{"formula": "Pb₃SnO₄", "sg": "Pm", "case": "two-dimensional (2D) nanosheet, 1-layer", "xc": "r2SCAN meta-GGA", "remark": "doubtful", "electron affinity (EA) [eV]": 2.54}
{"formula": "Bi₂OS₂", "sg": "P4/nmm", "case": "two-dimensional (2D) nanosheet, 1-layer", "xc": "PBE+D3(BJ)", "avg. NN distance rNN [Å]": 2.501, "thickness t measured between outermost atomic centres [Å]": 11.02, "a-axis lattice constant [Å]": 3.937}
{"formula": "TaWSSe₃", "sg": "P3m1", "case": "neutral interstitial oxygen atom, periodic cell with 24 atoms", "xc": "r2SCAN meta-GGA", "remark": "doubtful: the average over energy may be far from the value at the Fermi level itself, and can even change the other way", "DOS near EF (about ±0.4 eV) [states/eV per atom]": 0.202}
{"formula": "In₄GaPAs₄ (100) surface", "sg": "I4̄m2", "case": "4.2 Å thick layer", "xc": "GGA-PBEsol", "surface energy γ [J/m^2]": 0.49}